DFT results

formula, symmetry, system, method, remark, result
SnPb4S2Se3, "Cm, monoclinic", -, DFT-r2SCAN, doubtful, m_e* 0.14 m_e
Ta3Fe, Pm-3n, "Ti substituting for Ta, 1 in 24", r²SCAN+SOC, -, electronic density of states near the Fermi level (within about 0.4 eV) 0.734 states/eV per atom
alpha-Si3N4, P31c, "Au substituting for Si (site 2 of 2), 1 in 12", DFT-HSE06, doubtful: it includes the strain energy of another functional's geometry, substitution energy 10.9 eV
intermetallic Zr7TiCo4, "Imma, orthorhombic", well-separated dopants, rev-vdW-DF2, -, electronic density of states near the Fermi level (within about 0.4 eV) 1.149 states/eV per atom
tantalum tungsten carbide (Ta3WC3), "R3m, rhombohedral", "neutral vacancy on the Ta sublattice (site 2 of 3), 28-atom supercell, referenced to the pure elements", DFT-r2SCAN, -, formation energy E_f 4.0 eV
lanthanum iron silicide (LaFeSi2), "Cmcm, orthorhombic", "(001) surface, 6.0 Å thick film", HSE12s, -, electronic density of states near the Fermi level (within about 0.2 eV) 0.289 states/eV per atom; spin polarization around the Fermi energy 1.41 %; maximum site-projected spin moment 3.071 μB
lanthanum platinum aluminum boride (La3Pt9AlB2), "P-3m1, trigonal", "Lu at the La position (6-fold site), site fraction 1/6", DFT-HSE06, -, electronic density of states near the Fermi level (within about 0.4 eV) 0.222 states/eV per atom
Cd2OS, "P3m1, trigonal", "neutral Cd interstitial, 36-atom supercell, referenced to the pure elements", DFT-PBEsol, doubtful, formation energy E_f 1.0 eV